Simulation summary

Within DFT-PBEsol, hexagonal Nb4P5Ta [No. 187] (-2% (0001) biaxial strain) is found to have a strain normal to the (0001) plane of 1.544 %.
Within DFT (LDA), rhombohedral Co3Fe3Si2 [No. 160] (-1% (0001) biaxial strain) is found to have a strain normal to the (0001) plane of 0.690 %.
trigonal Cd2IP [No. 156] (-1.6% (0001) biaxial strain) was studied in rev-vdW-DF2, where its strain normal to the (0001) plane equals 0.856 %.
Within DFT-r2SCAN, hexagonal GePd3Si2Ti3 [No. 189] (-3.6% (0001) biaxial strain) is found to have a strain normal to the (0001) plane of 3.828 %.
PbSnSSe [R3m] (+2% biaxial strain in the (0001) plane) was studied in DFT-PBEsol, where its strain normal to the (0001) plane equals -2.188 %.
hexagonal Fe3LaSi2 [No. 191] (-1.2% (0001) biaxial strain) was studied in DFT-PBE, where its strain normal to the (0001) plane equals 0.958 %.
Within DFT-PBE, trigonal AuCuSn2 [No. 164] (-1.6% (0001) biaxial strain) is found to have a strain normal to the (0001) plane of 1.218 %.
rhombohedral GaInO4Zn [No. 160] (+0.8% (0001) biaxial strain) was studied in DFT-PBE, where its strain normal to the (0001) plane equals -0.760 %.
trigonal MoSTe [No. 156] (-1% (0001) biaxial strain) was studied in rVV10, where its strain normal to the (0001) plane equals 0.605 %.
Within rev-vdW-DF2, trigonal Bi2GeSb2Te7 [No. 164] (-1.2% (0001) biaxial strain) is found to have a strain normal to the (0001) plane of 1.326 %.
rhombohedral CdS2Se2Sn3 [No. 166] (+1% (0001) biaxial strain) was studied in DFT (LDA), where its strain normal to the (0001) plane equals -1.166 %.
rhombohedral GeN2Si [No. 160] (+2% (0001) biaxial strain) was studied in PBE+D3(BJ), where its strain normal to the (0001) plane equals -0.028 %.
trigonal NbS4Te4W3 [No. 156] (+2.4% (0001) biaxial strain) was studied in r2SCAN+D3(BJ), where its strain normal to the (0001) plane equals -0.911 %.
Within DFT-PBEsol, rhombohedral As7Ga3In4 [No. 160] (-1% (0001) biaxial strain) is found to have a strain normal to the (0001) plane of 0.548 %.
LiTaO3 [R-3c] (+1.5% biaxial strain in the (0001) plane) was studied in DFT-r2SCAN, where its strain normal to the (0001) plane equals -1.062 %.
Within DFT-PBEsol, rhombohedral GeSe2Sn [No. 166] (-0.5% (0001) biaxial strain) is found to have a strain normal to the (0001) plane of 0.501 %.
Within DFT-PBE, trigonal MgO6Zn5 [No. 157] (-1.5% (0001) biaxial strain) is found to have a strain normal to the (0001) plane of 1.387 %.
calcite LuBO3 [R-3c] (-1% biaxial strain in the (0001) plane) was studied in DFT-r2SCAN, where its strain normal to the (0001) plane equals 1.237 %.
Within DFT-r2SCAN, V2AlC MAX phase [P63/mmc] (-1% biaxial strain in the (0001) plane) is found to have a strain normal to the (0001) plane of 0.603 %.
trigonal Ga2Ge2Te5 [No. 164] (+2.4% (0001) biaxial strain) was studied in r2SCAN+rVV10, where its strain normal to the (0001) plane equals -2.116 %.
Within DFT-PBEsol, trigonal Cd2S3SeZn2 [No. 156] (+3% (0001) biaxial strain) is found to have a strain normal to the (0001) plane of -2.215 %.
Within DFT-PBEsol, rhombohedral GeN2Zn [No. 160] (+0.8% (0001) biaxial strain) is found to have a strain normal to the (0001) plane of -0.418 %.
Within DFT-PBEsol, trigonal Al3InN4 [No. 156] (+1% (0001) biaxial strain) is found to have a strain normal to the (0001) plane of -0.598 %.
hexagonal Se2TaTe2W [No. 187] (+0.75% (0001) biaxial strain) was studied in PBE+D3(BJ), where its strain normal to the (0001) plane equals -0.751 %.